Simulation summary

formula & system & theory & selectivity \\
\hline
AFI-type SiO2 at 370 K and 3 bar & 10% SF6 in N2 & PBE-D4 & 439 \\